First-principles data

## Ga3Al5N4P4 (space group Pm), neutral N vacancy (next to 2 Al and 2 Ga), 32-atom cell, from the pure elements
r²SCAN results
ΔE_f: 3.19 eV

## TlAsSe3 (space group P21), neutral Se vacancy (site 2 of 3), 40-atom cell, from the pure elements
HSE06 results
remark: doubtful: it includes the strain energy of another functional's geometry
ΔE_f: 0.43 eV

## Ca5P3H (space group P63/mcm), neutral H vacancy, 36-atom cell, from the pure elements
r2SCAN+D3(BJ) results
ΔE_f: 1.33 eV

## Al4 As4 In3 Sb3 (space group P1, #1), neutral antimony-on-indium antisite (next to 4 Sb), 42-atom cell, from the pure elements
AM05 results
remark: doubtful: it includes the strain energy of another functional's geometry
ΔE_f: 1.27 eV

## Ba5 Ga5 Si1 (space group P-6m2, #187), neutral silicon-on-gallium antisite (4-fold site), 33-atom cell, from the pure elements
HSE06 results
remark: doubtful: it includes the strain energy of another functional's geometry
ΔE_f: 0.23 eV

## ordered AlP0.6Sb0.4 (space group Imm2, #44), neutral antimony self-interstitial, 50-atom cell, from the pure elements
LDA results
remark: doubtful: it includes the strain energy of another functional's geometry
ΔE_f: 3.37 eV

## Al3 Mg1 Sr1 (space group I-4m2, #119), neutral aluminum self-interstitial, 45-atom cell, from the pure elements
BLYP results
remark: doubtful: it includes the strain energy of another functional's geometry
ΔE_f: 2.25 eV

## Br6 Mn1 V2 (space group C2/m, #12), neutral manganese-on-vanadium antisite, 27-atom cell, from the pure elements
LDA results
remark: not the ground state; doubtful: it includes the strain energy of another functional's geometry
ΔE_f: 0.51 eV

## Mg4 Pt2 Y1 (space group P42/mnm, #136), neutral boron interstitial defect, 28-atom cell, from the pure elements
HSE06 results
remark: doubtful: it includes the strain energy of another functional's geometry
ΔE_f: 1.06 eV

## Co2AgCu (space group I4/mmm), neutral Co vacancy, 36-atom cell, from the pure elements
r2SCAN+rVV10 results
ΔE_f: 1.22 eV

## Al1 Si2 Y1 (space group P-3m1, #164), neutral yttrium vacancy defect, 32-atom cell, from the pure elements
HSE06 results
remark: doubtful: it includes the strain energy of another functional's geometry
ΔE_f: 3.28 eV

## C2 Sc1 Ta1 (space group Pmmn, #59), neutral tantalum vacancy defect, 32-atom cell, from the pure elements
vdW-DF-cx results
remark: doubtful: it includes the strain energy of another functional's geometry
ΔE_f: 9.53 eV

## ordered In0.25Ga0.25Al0.5N (space group C2/m, #12), neutral gallium-on-indium antisite, 32-atom cell, from the pure elements
MACE-MPA-0 (machine-learned potential) results
ΔE_f: -0.85 eV

## ordered MoSSe0.5Te0.5 (space group R3m, #160), neutral tellurium-on-selenium antisite, 24-atom cell, from the pure elements
r2SCAN+rVV10 results
ΔE_f: 0.74 eV

## Nb1 O12 Sc6 (space group R-3, #148), neutral scandium vacancy defect, 38-atom cell, from the pure elements
MACE-MPA-0 (machine-learned potential) results
ΔE_f: 12.14 eV

## Mo2 S8 Sn1 W1 (space group P3m1, #156), neutral oxygen interstitial defect, 36-atom cell, from the pure elements
GGA-PBEsol results
remark: doubtful: it includes the strain energy of another functional's geometry
ΔE_f: -0.51 eV